Q: What does LAK on r2SCAN geometries give for an H atom (neighbours Ga at 1.69 Å (which has 3 O), In at 2.12 Å (5 O); nearest O at 2.64 and 2.79 Å) at an O vacancy holding two H (charge +2; as one H on metal and a hydroxyl; the missing O was bonded to 2 In, 1 Ga and 1 Zn; nearest metals Ga at 1.9 Å, In at 2.2 Å, In at 2.6 Å, Zn at 2.6 Å and Zn at 3.5 Å) in a-InGaZnO4 (low density, 4.75 g/cc) (remark: such values missed their lab check, which had only other elements; a learned potential made the glass)?
A: The NQCC C_Q for ²H is 0.046 MHz and the η_Q is 0.53.